First-principles data

1. α-quartz SiO2(10-10) with 7.6 vicinal silanols per nm², etch step (*O)2Si(OH)2 + H2O(g) → (*O)Si(OH)3 + *OH (H2O breaking the Si-O back bond; once the site has reacted with 1 H2O), 1.31 nm² cell: HSE06-D3(BJ)//r2SCAN+rVV10 with a ωB97M-V cluster correction (remark: not checked against measurements) adsorption energy before reaction (negative if bound) -0.64 eV, reaction energy (from the separated reactants to the product) 0.04 eV